| formula | space group | case | theory | remark | result |
|---|---|---|---|---|---|
| Ga1 Mn1 Pd2 | Fm-3m | - | r²SCAN+SOC | - | calculated energy band gap 0.00 eV |
| Al2 Pt1 Sr1 | P2_1/m | - | HSE | - | mean atomic volume 22.3 Å^3/atom |
| InGaTa2O8 | Cm | - | r²SCAN | - | harmonic mean of the directional hole effective masses 2.888 m_0 |
| MnPtGa2 | P4/mmm | - | GGA-PBEsol | not the ground state | lowest zone-centre optic mode frequency (negative when imaginary) 61.03 cm⁻¹ |
| Be3 S2 Te2 Zn1 | P3m1 | - | SevenNet-0 (machine-learned potential) | - | elastic stiffness coefficient c44 19.31 GPa; ν_VRH 0.375; longitudinal sound velocity vl (polycrystalline) 4.294 km s⁻¹; isotropic aggregate VS 1.923 km s⁻¹; Debye characteristic temperature from elastic data 237.7 K |
| As2 S1 Se2 | R-3m | under uniaxial strain of +2.4% in the [11-20] direction, other dimensions fixed | r²SCAN+D3(BJ) | - | harmonic mean of the directional hole effective masses 0.354 m_0; strain energy 4.837 meV atom⁻¹; stress along the uniaxial loading direction (positive for tension) 2.929 GPa |
| Hg2 Pb1 Se4 Zn1 | Pm | - | optB88-vdW | - | electronic density of states near the Fermi level (within about 0.2 eV) 0.098 states/eV per atom |
| Li2Ba2AsBi | Ama2 | - | r²SCAN | doubtful: the cell isn't fully relaxed | electron effective mass 0.38 m_0 |